DFT results

r2SCAN predicts that Na2SnTeO6 (P21/c) (at 600 K) has a frequency at 50% cumulative lattice thermal conductivity of 77 cm-1 and a frequency at 90% cumulative lattice thermal conductivity of 287 cm-1.
r2SCAN gives orthorhombic Ag₂SnGeS₄ (Pmn2₁) (calculated at 300 K) a frequency at 50% cumulative lattice thermal conductivity of 22 cm-1 and a frequency at 90% cumulative lattice thermal conductivity of 73 cm-1.
r2SCAN+U predicts that BiFeSbO6 (P312) (at 300 K) has a frequency at 50% cumulative lattice thermal conductivity of 57 cm-1 and a frequency at 90% cumulative lattice thermal conductivity of 199 cm-1.
r2SCAN predicts that tetragonal Zr₂RuPdSb₂ (I4̄2d) (calculated at 600 K) has a frequency at 50% cumulative lattice thermal conductivity of 70 cm-1 and a frequency at 90% cumulative lattice thermal conductivity of 140 cm-1.
r2SCAN gives orthorhombic In₂TeO₆ (Pnnm) (calculated at 600 K) a frequency at 50% cumulative lattice thermal conductivity of 59 cm-1 and a frequency at 90% cumulative lattice thermal conductivity of 128 cm-1.
r2SCAN gives orthorhombic YMnS₃ (Pnma) (calculated at 600 K) a frequency at 50% cumulative lattice thermal conductivity of 51 cm-1 and a frequency at 90% cumulative lattice thermal conductivity of 220 cm-1.
r2SCAN gives tetragonal MgP (P4₂/mnm) (calculated at 600 K) a frequency at 50% cumulative lattice thermal conductivity of 75 cm-1 and a frequency at 90% cumulative lattice thermal conductivity of 193 cm-1.
r2SCAN+rVV10 predicts that Rb3PS4 (Pnma) (at 300 K) has a frequency at 50% cumulative lattice thermal conductivity of 28 cm-1 and a frequency at 90% cumulative lattice thermal conductivity of 83 cm-1.
r2SCAN predicts that La2PtO4 (Cmce) (at 300 K) has a frequency at 50% cumulative lattice thermal conductivity of 59 cm-1 and a frequency at 90% cumulative lattice thermal conductivity of 198 cm-1.
r2SCAN predicts that CaAlSiO4(OH) (P212121) (at 600 K) has a frequency at 50% cumulative lattice thermal conductivity of 102 cm-1 and a frequency at 90% cumulative lattice thermal conductivity of 268 cm-1.
r2SCAN gives tetragonal Li₂Ag₂TiS₄ (I4̄2m) (calculated at 300 K) a frequency at 50% cumulative lattice thermal conductivity of 23 cm-1 and a frequency at 90% cumulative lattice thermal conductivity of 94 cm-1.
r2SCAN+rVV10 predicts that monoclinic AlSe (C2/m) (calculated at 600 K) has a frequency at 50% cumulative lattice thermal conductivity of 55 cm-1 and a frequency at 90% cumulative lattice thermal conductivity of 113 cm-1.
r2SCAN gives tetragonal V₂Co₂GaSb (I4̄2d) (calculated at 600 K) a frequency at 50% cumulative lattice thermal conductivity of 74 cm-1 and a frequency at 90% cumulative lattice thermal conductivity of 162 cm-1.
r2SCAN+U gives orthorhombic KBaFeO₃ (Cmce) (calculated at 300 K) a frequency at 50% cumulative lattice thermal conductivity of 55 cm-1 and a frequency at 90% cumulative lattice thermal conductivity of 366 cm-1.
r2SCAN predicts that tetragonal Mg₄GeSi (P4/mmm) (calculated at 600 K) has a frequency at 50% cumulative lattice thermal conductivity of 90 cm-1 and a frequency at 90% cumulative lattice thermal conductivity of 219 cm-1.
r2SCAN gives monoclinic SmMoO₄Cl (C2/m) (calculated at 300 K) a frequency at 50% cumulative lattice thermal conductivity of 42 cm-1 and a frequency at 90% cumulative lattice thermal conductivity of 174 cm-1.
r2SCAN predicts that ZnAlBS4 (I-4) (at 300 K) has a frequency at 50% cumulative lattice thermal conductivity of 48 cm-1 and a frequency at 90% cumulative lattice thermal conductivity of 93 cm-1.
r2SCAN+rVV10 gives monoclinic BaSr₂CaTe₄ (P2/m) (calculated at 300 K) a frequency at 50% cumulative lattice thermal conductivity of 44 cm-1 and a frequency at 90% cumulative lattice thermal conductivity of 88 cm-1.
r2SCAN gives hexagonal Gd₂OSeF₂ (P6₃/m) (calculated at 300 K) a frequency at 50% cumulative lattice thermal conductivity of 50 cm-1 and a frequency at 90% cumulative lattice thermal conductivity of 132 cm-1.
r2SCAN predicts that epsilon-VO(PO₄) (Cc) (calculated at 300 K) has a frequency at 50% cumulative lattice thermal conductivity of 72 cm-1 and a frequency at 90% cumulative lattice thermal conductivity of 281 cm-1.
r2SCAN+rVV10 predicts that NbS₃-HP (calculated at 300 K) has a frequency at 50% cumulative lattice thermal conductivity of 56 cm-1 and a frequency at 90% cumulative lattice thermal conductivity of 168 cm-1.
r2SCAN predicts that monoclinic SrYCuS₃ (P2₁/m) (calculated at 300 K) has a frequency at 50% cumulative lattice thermal conductivity of 46 cm-1 and a frequency at 90% cumulative lattice thermal conductivity of 136 cm-1.
r2SCAN+rVV10 predicts that bulk Janus 2H-MoSeS (calculated at 600 K) has a frequency at 50% cumulative lattice thermal conductivity of 86 cm-1 and a frequency at 90% cumulative lattice thermal conductivity of 145 cm-1.
r2SCAN predicts that rhombohedral Sr₃GdRhO₆ (R3̄c) (calculated at 300 K) has a frequency at 50% cumulative lattice thermal conductivity of 66 cm-1 and a frequency at 90% cumulative lattice thermal conductivity of 165 cm-1.